When AlMe3 adsorbed on bare Mo(110) (coverage 0.89 per nm², intact) is calculated with vdW-DF2 (remark: at best metastable, as a reacted form is lower in r2SCAN+rVV10), the shortest Al(adsorbate)-Mo(surface) bond length is 2.82 Å.